compound  symmetry  functional  remark  formation energy referenced to the Cmcm phases of Al₂SiO₅ and Al₂ZrO₅ [meV per atom]
ZrAl₄SiO₁₀  Amm2, #38  optB86b-vdW  doubtful: it includes the strain energy of another functional's geometry  21.17